Task: estimate the r2SCAN+rVV10 result for a surface Zn atom (bonded to 3 O, and to N of the adsorbate; 1.6 Å below the adsorbate-free surface's top heavy atom) beside intact adsorbed aniline on hydroxylated wurtzite ZnO(0001) surface with 5.6 OH per nm² in bridge sites (at a coverage of 0.92/nm²) (remark: the slab has an unscreened polarization field; a bond of the surface opens).
Answer: length of the shortest zinc–oxygen bond 1.91 Å, longest Zn–O bond 1.97 Å and surface–adsorbate Zn–N bond length 2.17 Å

Q: What does r2SCAN+rVV10 give for a surface Zn atom (bonded to 3 O, and to Cl of the adsorbate; 0.8 Å below the adsorbate-free surface's top heavy atom) beside intact adsorbed AlMe2Cl on amorphous InGaZnO₄ with 6.9 OH groups/nm² (at a coverage of 0.86/nm²) (remark: one small patch, and a learned potential made the glass; the surface is metastable, as it has a lower form; a bond of the surface opens)?
A: The length of the shortest zinc–oxygen bond is 1.86 Å, the longest Zn–O bond is 2.04 Å and the surface–adsorbate Zn–Cl bond length is 2.42 Å.